Calculated properties

monoclinic zirconium dioxide, Se substitutional on O (Se_O), charge 0, on the O site with 3 Zr at 2.05 to 2.16 Å, atom: O with 4 Zr at 2.08 to 2.28 Å, 4.4 Å from the defect | PBEsol ΔSCF on r²SCAN geometries (remark: such values missed their lab check) | oxygen 1s core-electron binding energy minus its value at the same site in the defect-free lattice 0.30 eV | O 1s core-level shift with respect to the site-averaged pristine bulk value 0.52 eV
amorphous InGaZnO4, O atom (of a hydroxyl; neighbours Ga at 2.02 Å (which has 6 O), In at 2.23 Å (5 O), In at 2.48 Å (5 O); H at 0.981 Å; 0.98 Å from the defect) at interstitial H (charge +1; as a hydroxyl; nearest metals In at 2.3 Å, Ga at 2.4 Å, In at 2.5 Å, Ga at 2.6 Å and Ga at 2.9 Å) | HSE06 ΔSCF on r²SCAN geometries (remark: a learned potential made the glass; without the cell's charged background, about 0.2 eV higher per unit of positive charge) | ΔBE(O 1s) relative to the O mean in the defect-free film 1.31 eV
amorphous SiO₂ with 4.1 Si-CH₃ groups/nm², O atom (in CH2O2; bonded to H and C) of reacted HCOOH (turned into C2H5O2 (with CH3 from the slab, on Si)), coverage = 0.69/nm2 | r²SCAN ΔSCF on r²SCAN+rVV10 geometries (remark: not checked against measurements; one small patch, and a learned potential made the glass; other products may be lower) | ΔBE(O 1s) vs. O bonded to H and C in HCOOH(g) -2.56 eV | initial-state part of the O 1s shift (relative to O bonded to H and C in gaseous HCOOH) -1.37 eV | final-state (screening) part of the O 1s shift (relative to O bonded to H and C in gaseous HCOOH) -1.19 eV
alpha-Al2O3 in R-3c, Hf on Al's site next to interstitial H, charge 0, atom: O with 3 Al at 1.85 to 1.94 Å and 1 Hf at 2.01 Å, 2.0 Å from the defect | PBEsol ΔSCF on r²SCAN geometries (remark: such values missed their lab check) | change in oxygen 1s binding energy from its perfect-crystal value 0.03 eV
bixbyite indium(III) oxide, Nb substitutional on In (Nb_In), charge +2, on the In site with 6 O at 2.13 to 2.23 Å, atom: O with 1 Nb at 1.96 Å and 3 In at 2.27 to 2.37 Å, 2.0 Å from the defect | r²SCAN ΔSCF (remark: such values missed their lab check) | change in oxygen 1s binding energy from its perfect-crystal value 1.21 eV | initial-state term of ΔE_B(O 1s) (defective minus perfect crystal) 1.30 eV | ΔE_B(O 1s) due to final-state effects (vs. the pristine host) -0.09 eV
SiO2 on Si(001), added O atom (bonded to 1 H at 0.96 Å and 1 Si at 1.64 Å with an angle of 119°; 0.6 Å into the amorphous SiO2 from the interface) at a Si dangling bond (backed by three Si, a model of the Pb1 centre) with added OH (charge 0; 0.5 Å into the amorphous SiO2 from the interface) in a stack | PBEsol ΔSCF on HSE06 geometries (remark: atoms' shifts narrowly missed their lab check; one small model of the interface) | O 1s CLS vs. mean BE inside defect-free a-SiO₂ -1.19 eV | O 1s core-level shift in the initial-state approximation, relative to the average for atoms inside the amorphous SiO₂ in the absence of the defect -0.33 eV | final-state contribution to the O 1s core-level shift relative to the mean line inside defect-free amorphous SiO₂ -0.86 eV
SiO2 on 4H-SiC(11-20), O atom (bonded to 2 Si at 1.63 to 1.64 Å with an angle of 138°; 2.7 Å from the defect's centre; 3.7 Å into the amorphous SiO2 from the interface) at interstitial C (charge 0; 4.7 Å into the amorphous SiO2 from the interface) in a stack | PBEsol ΔSCF on HSE06 geometries (remark: atoms' shifts narrowly missed their lab check; one small model of the interface) | O 1s core-level shift (CLS) referenced to the same atom in the defect-free cell -0.14 eV | ΔE_B^initial(O 1s) vs. the same atom without the defect 0.05 eV | final-state term of ΔE_B(O 1s) relative to the same atom in the defect-free model -0.19 eV
Ga₂O₃ in the amorphous phase, O atom (neighbours Ga at 1.84 Å (which has 4 O), Ga at 1.85 Å (4 O), Ga at 1.88 Å (4 O); 3.72 Å from the defect) at an O vacancy holding one H (charge +1; as H on metal; the missing O was bonded to 3 Ga; nearest metals Ga at 1.7 Å, Ga at 1.9 Å, Ga at 2.1 Å, Ga at 3.3 Å and Ga at 3.4 Å) | HSE06 ΔSCF on r²SCAN geometries (remark: not checked against measurements; a learned potential made the glass; without the cell's charged background, about 0.2 eV higher per unit of positive charge) | ΔBE(O 1s) relative to the O mean in the defect-free film 0.66 eV
monoclinic HfO2 in P21/c, Pb on Hf's site, charge 0, atom: O with 3 Hf at 2.17 to 2.23 Å and 1 Pb at 2.18 Å, 2.2 Å from the defect | PBEsol ΔSCF on r²SCAN geometries (remark: such values missed their lab check) | oxygen 1s core-electron binding energy minus its value at the same site in the defect-free lattice -0.01 eV | O 1s core-level shift with respect to the site-averaged pristine bulk value 0.23 eV
amorphous In-Zn oxide (In:Zn = 1:3), O atom (neighbours Zn at 2.06 Å (which has 3 O), Zn at 2.08 Å (4 O), Zn at 2.09 Å (5 O), In at 2.14 Å (5 O); 2.6 Å from the defect) at an O vacancy holding one H (charge +1; as H on metal; the missing O was bonded to 1 In and 3 Zn; nearest metals Zn at 2.0 Å, Zn at 2.0 Å, In at 2.4 Å, Zn at 2.4 Å and Zn at 3.2 Å) | HSE06 ΔSCF on r²SCAN geometries (remark: not checked against measurements; a learned potential made the glass; without the cell's charged background, about 0.2 eV higher per unit of positive charge) | ΔBE(O 1s) relative to the O mean in the defect-free film -0.42 eV
amorphous Al₂O₃ film on amorphous In₃GaZn₂O₈, O atom (bonded to 1 H at 1.01 Å, 1 Zn at 2.02 Å and 2 In at 2.12 to 2.41 Å; bonded to the added H; 6.6 Å into the amorphous In3GaZn2O8 from the interface) at Sn on In's site with added H (charge +2; 7.1 Å into the amorphous In3GaZn2O8 from the interface) in a stack | r²SCAN ΔSCF on HSE06 geometries (remark: atoms' shifts narrowly missed their lab check; one small model of the interface) | O 1s core-level shift (CLS) referenced to the same atom in the defect-free cell 2.35 eV
bare Ir(111), O atom (bonded to C, and to Ir of the surface; accepting an H bond from O) of intact adsorbed acetylacetone (enol), coverage 0.98 per nm² | RPBE ΔSCF on r²SCAN+rVV10 geometries (remark: not checked against measurements) | core-level O 1s binding-energy shift (relative to O bonded to C in gaseous Hacac, after adding the adsorbate-free surface's work function) -1.38 eV
dimerized Si(100) (2×1) fully covered by OH/H pairs, one per dimer, with the OH groups in line along one side of the row, O atom (bonded to C and Al; accepting an H bond from O) of intact adsorbed AlMe2(OiPr), coverage = 0.85/nm2 | r²SCAN ΔSCF on r²SCAN+rVV10 geometries (remark: not checked against measurements) | O 1s CLS vs. the central O of C–O–Al in gaseous Me2AlOiPr -1.44 eV | initial-state part of the O 1s shift (relative to O bonded to C and Al in gaseous AlMe2(OiPr)) -0.06 eV | final-state (screening) part of the O 1s shift (relative to O bonded to C and Al in gaseous AlMe2(OiPr)) -1.38 eV
HfO2/SiO2 on Si(001) (model 2), O atom (bonded to 2 Si at 1.64 to 1.65 Å with an angle of 133°; 2.6 Å into the amorphous SiO2 from the Si/SiO2 interface at the channel's upper face) in a stack | r²SCAN ΔSCF on HSE06 geometries (remark: atoms' shifts narrowly missed their lab check; one small model of the interface) | O 1s core-level shift (CLS) from the average BE inside the amorphous SiO₂ covering the channel's upper face -0.23 eV
amorphous indium gallium zinc oxide with an atomic ratio of In:Ga:Zn = 2:1:1, O atom (of those within 4 Å) whose 1s level changes most at an O vacancy (charge +2) | HSE06 ΔSCF on r²SCAN geometries (remark: not checked against measurements; a learned potential made the glass; without the cell's charged background, about 0.2 eV higher per unit of positive charge; some sites aren't minima in HSE06; some sites include a lasting rearrangement of the glass) | O 1s core-level shift (CLS) averaged over the 5 sites with 1 In, 1 Ga and 1 Zn as bonded neighbours, referenced to the mean O binding energy in the defect-free film 0.33 eV
monoclinic HfO2(010) between TiN(001) electrodes with 7.5 more O per nm², O atom (bonded to 2 Ti at 1.93 to 2.14 Å and 2 Hf at 2.13 to 2.46 Å; 4.6 Å from the defect's centre; 1.9 Å into the monoclinic HfO2(010) from the electrode's outer plane) at an O vacancy (2.1 Å into the monoclinic HfO2(010) from the electrode's outer plane) in a stack | LAK ΔSCF on r²SCAN geometries (remark: atoms' shifts narrowly missed their lab check; one small model of the interface; includes a wider rearrangement of the stack) | O 1s core-level shift (CLS) referenced to the same atom in the defect-free cell 0.21 eV